Simulation summary

Compound & Symmetry & System & Method & Remark & Result \\
\hline
WSe₂ monolayer & - & one impact of a neutral 35 eV Ar atom, at normal incidence onto a 0 K slab, trajectory passing 0.51 Å from Se at the top and 1.48 Å from W 1.7 Å lower, depths measured from the host's highest atom, positive downward, negative above & r2SCAN molecular dynamics & one trajectory, not a mean & projectile kinetic energy Ek at time 1 fs 35.01 eV; projectile kinetic energy Ek at time 6 fs 34.92 eV; projectile kinetic energy Ek at time 11 fs 34.05 eV; projectile kinetic energy Ek at time 16.2 fs 29.03 eV; projectile kinetic energy Ek at time 23.9 fs 6.49 eV; projectile kinetic energy Ek at time 34.7 fs 8.36 eV \\
Ti atom replacing W at the coincident-lattice interface between tetragonal WSi₂(110) and the Si-terminated (111) face of 3C-SiC & - & one impurity atom per 0.71 nm², near-coincidence match of 4:9 surface cells, in-plane rotation 0.2°, misfit accommodated by straining SiC -1.7% and -2.5% & PBEsol & the same calculation in r2SCAN missed its lab check; an idealized interface, with no sites tried inside the SiC & Rice-Wang change in work of separation per solute atom, solute on the WSi₂ fracture surface (negative if embrittling) -0.24 eV \\
non-crystalline Ga-Zn oxide of metal composition Ga:Zn = 5:1 & - & O atom (bonded to 3 Ga; 3.33 Å from the defect) at an O vacancy (charge +2; the missing O was bonded to 3 Ga; nearest metals Ga at 2.0 Å, Ga at 2.1 Å, Ga at 2.7 Å, Ga at 2.9 Å and Ga at 3.3 Å) & r2SCAN & not checked against measurements; a learned potential made the glass; includes a lasting rearrangement of the glass; without the cell's charged background, about 0.2 eV higher per unit of positive charge; with the core hole its sign may differ & O 1s XPS binding energy shift (initial-state approximation) referenced to the mean of all O sites in the defect-free film 0.25 eV; change in the atom's initial-state O 1s binding energy on introducing the defect -0.32 eV \\
monoclinic ZrO2 & P21/c & Cl on O's site next to Y on Zr's site, charge +1, spin 1/2, on the O site with 3 Zr at a mean 2.09 Å, about C1 symmetry, nucleus: O with 4 Zr at 2.17 to 2.28 Å, 2.82 Å from the atom with the most spin & r2SCAN on HSE06 geometries & this charge is never the stable one & ¹⁷O quadrupole coupling constant -0.95 MHz; Voronoi spin population of the atom 0.027 electrons \\
bare rutile GeO2(110) & - & ordered monolayer of the thiol C4H10S (R-SH → RS* + H*, R = butyl, H* on a surface anion) & rev-vdW-DF2 & not checked against measurements; sensitive to the slab's thickness; a small difference, which magnifies errors; at one density or more, not every molecule is bonded to the surface; at one density or more, protons moved, so the layer isn't quite the equation's product & ΔE per added molecule (3.74 → 4.20 molecules/nm², ΔE < 0 favorable) -0.9 eV \\
c-[CCH(O)CH₂CH₂CHCHCH₂CH₂]* + O* → c-[CCH(O)CH₂CH₂CCHCH₂CH₂]* + OH* on Ir(100) & - & - & rev-vdW-DF2 & - & C-H bond length in the transition state (breaking bond) 1.32 Å; H···O distance in the TS geometry (bond making) 1.34 Å; absolute value of the transition-state imaginary frequency, frozen slab 1315 1/cm; net Bader charge of the adsorbate at the transition state -1.33 e; ZPE correction to the forward barrier -0.11 eV \\
InAl₃As₄ & P4̄3m, cubic & Rh-for-Al substitution (Rh_Al), ordered phase of the alloy & DD-RSH-CAM & - & r_min(Rh–As), charge state q = +1 2.40 Å; Rh displacement from the ideal lattice site, charge state +1 0.02 Å; r_min(Rh–As), charge state q = 0 2.40 Å; Rh displacement from the ideal lattice site, charge state 0 0.15 Å; r_min(Rh–As), charge state q = -1 2.48 Å; Rh displacement from the ideal lattice site, charge state -1 0.01 Å \\
the aqueous cleavage of the Si-O bond of SiH2(GeH3)-OH (a cluster model of SiGe) by acid hydrolysis with H3O⁺ & - & 3 further explicit waters, etchant at 1 mol/L, associative path & ωB97M-V/SMD//B3LYP-D4 & this method missed its lab check; probably too high, as the hydronium must stay beside the bond & overall free-energy barrier ΔG‡ (25 °C, largest climb from the reactants or any earlier minimum) 48.1 kJ/mol; lg(k/s⁻¹) per bond from Eyring theory at 25 °C and c(etchant) = 1 mol/L 4.4; base-10 logarithm of the second-order rate constant per bond in L/(mol·s) from the Eyring equation at 25 °C and infinite dilution 4.4 \\